Calculated properties

formula; symmetry; system; functional; remark; result
beta-Si₃N₄; -; titanium substitutional on silicon, net spin 0 μB at charge 0 and 1 μB at charge -1; r²SCAN; this method missed its lab check; "(0/-) defect level above the top of the valence band 3.20 eV; (0/-) defect level below the bottom of the conduction band 1.79 eV"
a-InGaO (In:Ga = 2:1); -; "O atom (bonded to 2 In and 1 Ga; to 3 In and 1 Ga without the defect; 2.87 Å from the defect) at an O vacancy (charge +2; the missing O was bonded to 1 In and 2 Ga; nearest metals Ga at 2.1 Å, In at 2.4 Å, Ga at 2.6 Å, In at 3.3 Å and In at 3.3 Å)"; r²SCAN; "such values missed their lab check; a learned potential made the glass"; "¹⁷O NMR quadrupolar coupling parameter C_Q -3.45 MHz; asymmetry ηQ of the quadrupole coupling tensor 0.89"
gaseous NbCl4(SH); -; -; PBE0-D3(BJ); -; "total dipole moment 0.64 D; E(HOMO) -8.36 eV; calculated E_LUMO − E_HOMO 4.19 eV; E_ZPVE 40.5 kJ/mol; molar entropy under standard conditions of pressure, 298 K 414 J/(mol K); strongest IR band position (harmonic) 402 cm⁻¹"
alpha-Al2O3; R-3c; P on O's site, charge +1; r²SCAN; such values missed their lab check, which had only other elements; initial-state chemical shift of the aluminum 2p binding energy for one atom 4.5 Å from the centre of the defect, referenced to the perfect lattice 0.57 eV